First-principles data

Q: What does r²SCAN-D4//ωB97X-D3(BJ) give for dissociative electron attachment to gas-phase MnO2Cl yielding MnOCl⁻ + O (remark: not checked against measurements; a ground state's spin is unsure)?
A: The thermochemical threshold at 0 K is 1.98 eV.

Task: estimate the r²SCAN with half a core hole result for an O atom (neighbours In at 2.04 Å (which has 6 O), In at 2.06 Å (5 O), In at 2.07 Å (3 O); 3.63 Å from the defect) at an O vacancy (charge 0; the missing O was bonded to 4 In; nearest metals In at 1.8 Å, In at 2.2 Å, In at 2.3 Å, In at 2.4 Å and Ga at 3.6 Å) in non-crystalline In-Ga oxide of metal composition In:Ga = 3:1 (broadening width 1 eV, energies corrected to reproduce the experimental peak in ZnO) (remark: not checked against measurements; a learned potential made the glass).
Answer: σ_peak (O K-edge absorption, 1st of 4 peaks) 0.81 Mb, maximum cross-section σ_max of O K-edge absorption peak 2 of 4 0.96 Mb, oxygen K-edge X-ray absorption cross section at peak 3 of 4 0.77 Mb and absolute height of the 4th of 4 oxygen K-edge XAS peaks 0.52 Mb

Q: What does r²SCAN-D4//ωB97X-D3(BJ) give for the unimolecular decomposition of InCl2(OH2)(g) to InCl(OH2)(g) and Cl(g) (remark: not checked against measurements)?
A: The bond dissociation energy at 0 K is 2.31 eV.

Task: estimate the optB88-vdW//rev-vdW-DF2 result for adsorbed SiHF3 on Mo(110) (remark: the same calculation in rev-vdW-DF2 missed its lab check on binding energies; some starts fell apart, so it may be short-lived).
Answer: harmonic ΔG_ads at 200 °C, 10 Pa 0.81 eV, harmonic ΔG_ads at 300 °C, 10 Pa 1.02 eV and harmonic ΔG_ads at 400 °C, 10 Pa 1.23 eV

Q: What does r2SCAN meta-GGA give for an O atom (bonded to 3 In; 3.82 Å from the defect) at an O vacancy (charge 0; the missing O was bonded to 3 In; nearest metals In at 1.7 Å, In at 2.1 Å, In at 2.3 Å, In at 3.3 Å and In at 4.0 Å) in amorphous In2O3 (remark: not checked against measurements; a learned potential made the glass; the structure isn't a minimum in HSE06; it may ionize in a larger cell; with the core hole its sign may differ)?
A: The initial-state contribution to the O 1s binding energy shift from the average over O atoms in the defect-free film is 0.07 eV and the O 1s binding energy shift in the initial-state approximation, relative to the same atom without the defect is 0.16 eV.

Q: What does r2SCAN meta-GGA give for a free-standing 0.8 nm diameter [100] nanowire of Mo2N (space group I41/amd) (18 atoms per repeat, as Mo12N6) (remark: not checked against measurements; partly reconstructed from the ideal cut)?
A: The formation energy per atom relative to the parent bulk crystal at 0 K is 0.829 eV/atom and the (E − E_bulk)/A at 0 K (A the nominal surface area) is 2.23 J m-2.

Q: What does rev-vdW-DF2 give for the band of the torsion of OH bonded to Si (mixed with the bend of NH bonded to two Si; 3 modes per cell) on β-Si3N4(0001) covered with OH (6.0 nm⁻²) and NH (6.0 nm⁻²) (simulation cell of 1.5 nm²) (remark: such values missed their lab check in r2SCAN+rVV10; less sure, as it couples to atoms that were held)?
A: The intensity-weighted band center in the harmonic approximation is 594 cm⁻¹.

Task: estimate the ωB97M-V//ωB97X-D3(BJ) result for gaseous Zr(NMe2)3 (name: tris(dimethylamido)zirconium).
Answer: energy of the relaxed cation relative to the cation at the neutral geometry -0.18 eV

Q: What does r²SCAN-D4/SMD//B3LYP-D4 give for the nucleophilic cleavage by F⁻ of the Si–N bond in the SiF3-NHSiH3 cluster model of Si3N4 in aqueous media (microsolvated by 3 extra waters, 1 mol/L etchant, associative route) (remark: this method missed its lab check; the change with temperature is unreliable; ωB97M-V's Si-N barriers are far below those from measured etch rates)?
A: The log10 of the Eyring rate constant per bond (s⁻¹) at 80 °C and 1 M etchant is 7.5.

Q: What does DFT-LDA give for tetragonal (P42/nmc) ZrO2 with N on 1.56% of the anion sites and F on 1.56% of the anion sites (stress-free, Zr32O62NF cell) (remark: the same calculation in r2SCAN+rVV10 missed its lab check)?
A: The mean static relative permittivity at constant strain is 40.5, the lowest principal static dielectric constant at constant strain is 20.6, the middle principal static relative permittivity at fixed strain is 49.1 and the largest principal static relative permittivity ε^S is 51.9.

Task: estimate the ωB97M-V/SMD//B3LYP-D4 result for the aqueous oxidation of the Ge-H bond of GeH(GeH3)2-H (a cluster model of germanium) by H2O2 with F⁻ (one-step oxidation mechanism, with 3 additional explicit waters, etchant as a preformed complex at 1 M) (remark: this method missed its lab check; B3LYP-D4 and ωB97M-V disagree, so the saddle may be misplaced; probably too high, as this functional overestimates saddles with a long O-O bond; ωB97M-V's barriers for Ge and SiGe are far above those from measured etch rates).
Answer: gas-phase electronic term ΔE‡_gas of the Gibbs energy of activation at 25 °C 126.3 kJ/mol, continuum solvation term of the activation Gibbs energy ΔG‡ at 25 °C -1.9 kJ/mol, zero-point component ΔE_ZPE of the Gibbs activation energy at 25 °C -9.4 kJ/mol, thermal enthalpy correction to ΔG‡ (excluding ZPE) at 25 °C 4.5 kJ/mol and entropy correction (-TΔS) to the Gibbs activation energy at 25 °C 41.6 kJ/mol

Task: estimate the r2SCAN meta-GGA result for W at the Σ5 (210)[001] symmetric tilt grain boundary in fcc Cu (substituting for Cu 1.1 Å from the boundary plane, one solute atom per 0.86 nm²) (remark: this method missed its lab check).
Answer: E_seg relative to a substitutional site in bulk Cu (negative if bound) 0.21 eV

Q: What does DFT-LDA give for Zn and Ta co-doped wurtzite GaN (8.33% and 4.17% of cation sites, respectively) (0 GPa, Ga42Zn4Ta2N48 quasirandom supercell, single configuration) (remark: the same calculation in r2SCAN+rVV10 missed its lab check)?
A: The ε_∞,⊥ is 5.93 and the ε_∞,∥ is 6.12.

Q: What does HSE06 on r²SCAN geometries give for an In atom (with a share of the trapped electrons; neighbours O at 2.12, 2.16, 2.19 and 2.48 Å; nearest metal Zn at 2.58 Å; 1.81 Å from the defect) at an O vacancy (charge 0; the missing O was bonded to 3 In and 1 Zn; nearest metals In at 1.8 Å, Zn at 1.8 Å, In at 2.2 Å, In at 2.9 Å and Zn at 3.7 Å) in amorphous In-Ga-Zn oxide (In:Ga:Zn = 1:1:2) (remark: such values missed their lab check, which had only other elements; a learned potential made the glass)?
A: The ¹¹⁵In quadrupolar coupling constant C_Q is -335 MHz and the quadrupolar asymmetry is 0.09.

Task: estimate the PBE0-D3(BJ) on r²SCAN+rVV10 geometries result for one HCl molecule in phosphosilicate glass with one P to eight Si (modelled as Si32P4O74) (at one cell's bottleneck, in a ring of 8 Si and 8 O atoms, centred 2.17 Å from the nearest atom of the undisturbed glass, closest contact H to O 2.29 Å) (remark: not checked against measurements; the glass is a bond-switching model; for the intact gas, which may also react with the glass).
Answer: gas permeation barrier, taken as the maximum insertion energy along the easiest path through the glass with respect to the free gas 1.13 eV and percolation barrier for diffusion through the glass, measured from the deepest site 1.58 eV

Q: What does HSE06 on r²SCAN geometries give for a Ga atom (bonded to 4 O at 1.83 to 1.93 Å) in amorphous InGaZnO4 (quenched structure 8, no defects) (remark: such values missed their lab check; a learned potential made the glass)?
A: The C_Q(⁷¹Ga) is 22.3 MHz.

Task: estimate the r2SCAN meta-GGA result for interstitial N segregated to the RhAl(110)/α-quartz SiO2(0001) interface with O termination of the SiO2 (1.25 nm² of interface per solute atom, surface cell ratio 10:6, relative rotation 0°, residual SiO2 strain 0.9% / -1.1%) (remark: this method missed its lab check; an idealized interface, with no sites tried inside the SiO2; the partner has distorted; the conductor would break within itself first; the fracture surfaces are metastable; the bare oxygen-rich face may have a lower form).
Answer: change in ideal work of separation per segregant atom, Rice-Wang thermodynamic model, segregant on the RhAl fracture surface (negative if embrittling) -0.19 eV and shift in the work of separation per unit interface area due to segregation, for cleavage leaving the solute on RhAl -0.02 J m-2

Task: estimate the r²SCAN-D4//ωB97X-D3(BJ) result for the gas-phase dissociative ionization e⁻ + InMe(NiPr2) → In(NiPr2)⁺ + CH3 + 2 e⁻ (remark: not checked against measurements).
Answer: thermochemical threshold at 0 K 7.21 eV

Q: What does a collision-limit estimate on ωB97M(2)//PBE0-D3(BJ) give for the gas-phase reaction Zn(EtCp)2 → Zn(EtCp) + EtCp (remark: not checked against measurements)?
A: The upper-limit estimate of log10(k_∞ / s⁻¹) at T = 200 °C is -7.3, the upper-limit estimate of log10(k_∞ / s⁻¹) at T = 300 °C is -2.4 and the upper-limit estimate of log10(k_∞ / s⁻¹) at T = 400 °C is 1.0.

Task: estimate the rev-vdW-DF2 result for TaNCl_ad → TaCl_ad + N_ad on TaN(10-11) (ε phase, N termination) (remark: this method missed its lab check; the saddle has no imaginary mode on a rigid slab).
Answer: forward activation barrier from the adsorbed reactant 1.39 eV

Task: estimate the r²SCAN+rVV10 result for vanadium on W's site in free-standing monolayer WSSe (Janus 2H) (remark: depends on the cell's size; such values missed their lab check).
Answer: E(+/0) - E_VBM -0.22 eV, E_CBM - E(+/0) 2.07 eV and Fermi-level position of the +1/0 charge-state transition, with the vacuum level as zero -5.89 eV

Q: What does RPBE on r²SCAN+rVV10 geometries give for lone titanium atom on a free-standing one-layer 1H-WSe2 membrane with a small pore of two neighbouring missing Se columns (remark: not checked against measurements; assumes that the spin changes freely; leaving the opening costs more)?
A: The out-of-plane migration barrier through the layer from the landing site is 1.26 eV.

Q: What does r²SCAN+rVV10 give for La,Nb co-doped antipolar orthorhombic Pbca ZrO2 with 3.12% La and 3.12% Nb on the cation sites (0 GPa, Zr30LaNbO64 quasirandom supercell, single configuration) (remark: not checked against measurements)?
A: The energy difference from the polar Pca2_1 phase, E − E(Pca2_1) is -14.4 meV per formula unit.

Q: What does PBE0-D3(BJ)/SMD//B3LYP-D4 give for the acetic acid-assisted cleavage of the Si-Si bond in the Si model cluster Si(OH)3-SiH3 by HF in water (1 M pre-complexed etchant, +3 explicit H2O, associative route) (remark: this method missed its lab check)?
A: The G(reactant complex) − G(separated reactants) at 25 °C is 10.6 kJ/mol, the free energy of the Si–F bond-forming transition state TS1 relative to the isolated reactants at 25 °C is 51.0 kJ/mol, the relative Gibbs energy of the intermediate adduct (25 °C, separated reactants taken as zero) is 39.1 kJ/mol, the ΔG‡ measured from the separated reactants at 25 °C (TS2: Si–Si scission and H transfer) is 70.1 kJ/mol and the relative free energy of the product complex (PC) at 25 °C, with the sum of the isolated reactants set to zero is -100.5 kJ/mol.